First-principles data

Q: What does DFT (r2SCAN) give for AuAgPd [Imm2]?
A: The elastic shear modulus is 40 GPa and the Young modulus is 110 GPa.

Task: estimate the r2SCAN+rVV10 result for InZnCd<sub>2</sub>MgLiS<sub>6</sub> [P2/m].
Answer: mass per unit volume 3.80 g/cm³, energy above the lowest-energy combination of other phases 81 meV/atom and cohesive energy (E<sub>coh</sub>) 3.41 eV per atom

Task: estimate the hybrid DFT (HSE06) result for Si2BP [I-42d].
Answer: calculated bandgap energy 0.95 eV

Q: What does DFT (r2SCAN) give for SnTe<sub>3</sub> [P4/nmm]?
A: The bulk modulus is 41 GPa.

Q: What does DFT (r2SCAN) give for W<sub>3</sub>Cs<sub>2</sub>O<sub>8</sub>F<sub>4</sub> [C2]?
A: The total magnetic moment per atom is 0.00 μ_B/atom.

Task: estimate the DFT (r2SCAN) result for the (0001) surface of Ti3Ge2N2 [P-3m1].
Answer: vacuum work function 5.50 eV

Q: What does DFT (r2SCAN) give for YGe<sub>3</sub> [Cmcm]?
A: The elastic shear modulus is 58 GPa and the Young modulus is 140 GPa.

Q: What does DFT (r2SCAN) give for a (11-20)-oriented Au<sub>2</sub>Ta<sub>9</sub> surface [R-3m]?
A: The vacuum work function is 4.56 eV.